Within LDA, Pd2MnGa (space group Fm-3m, cubic) is found to have an average DOS within approximately ±0.2 eV of the Fermi level of 0.493 states/eV per atom, a Fermi velocity averaged over the Fermi surface of 6.196 10⁵ m/s, a degree of spin polarisation around EF of -22.03 % and a highest spin moment of any atom of 3.819 Bohr magnetons.

Within r2SCAN, NbRh2Al5 (space group Cm, monoclinic) is found to have an average DOS within approximately ±0.2 eV of the Fermi level of 0.303 states/eV per atom.

CoPt7 (space group I4/mmm, tetragonal) was studied in r²SCAN+SOC, where its average DOS within approximately ±0.2 eV of the Fermi level equals 1.011 states/eV per atom, its highest spin moment of any atom equals 2.258 Bohr magnetons and its maximum magnitude of the site-projected orbital moment equals 0.050 Bohr magnetons.

Rh4NiAg5 (space group P3m1, trigonal) was studied in HSE06, where its average DOS within approximately ±0.2 eV of the Fermi level equals 0.423 states/eV per atom, its degree of spin polarisation around EF equals -16.29 % and its highest spin moment of any atom equals 1.315 Bohr magnetons.

Within PBEsol, Ti5Mo4Fe (space group P4/mmm, tetragonal) is found to have an average DOS within approximately ±0.2 eV of the Fermi level of 1.311 states/eV per atom.

Within HSE06, Pd2In3 (space group P6_3/mmc, hexagonal) (remark: doubtful) is found to have an average DOS within approximately ±0.2 eV of the Fermi level of 0.330 states/eV per atom.

Within PBEsol, body-centered cubic Nb (biaxially strained by +1.6% in the (110) plane) is found to have an average DOS within approximately ±0.2 eV of the Fermi level of 1.514 states/eV per atom, a Fermi velocity averaged over the Fermi surface of 5.564 10⁵ m/s, a strain energy per atom of 3.059 meV per atom and an average in-plane normal stress (+ tensile, − compressive) of 1.458 GPa.

Within PBEsol, Hf5CrCo4 (space group P4/mmm, tetragonal) is found to have an average DOS within approximately ±0.2 eV of the Fermi level of 0.869 states/eV per atom, a degree of spin polarisation around EF of -12.37 % and a highest spin moment of any atom of 0.963 Bohr magnetons.